Task: estimate the PET-OMat-S (machine-learned potential) result for α-B (space group No. 166) (-2% biaxial strain in the (0001) plane).
Answer: orientation-averaged phonon thermal conductivity at room temperature 139.3 W/mK, κ$_{L}$ (⊥ c, 300 K) 121.1 W/mK, c-axis component of the lattice thermal conductivity tensor at room temperature 175.8 W/mK and Tr(κ$_{L}$)/3 at room temperature with zero isotopic mass variance 166.7 W/mK
As measured, unstrained B (phase not stated) has a thermal conductivity of 27 W/(m K) (crystalline) and a thermal conductivity of 28.6 W/(m K) (polycrystal, 293 K). As measured, unstrained B (rhombic) has a thermal conductivity of 27.4 W/(m K) (298 K).

Task: estimate the PET-MAD-S 1.6+D3(BJ) (machine-learned potential) result for rock-salt SrTe (space group No. 225) (-3% uniaxial strain along [001]).
Answer: orientation-averaged phonon thermal conductivity at room temperature 12.08 W/mK, κ$_{L}$ (⊥ c, 300 K) 10.42 W/mK, c-axis component of the lattice thermal conductivity tensor at room temperature 15.41 W/mK and Tr(κ$_{L}$)/3 at room temperature with zero isotopic mass variance 12.45 W/mK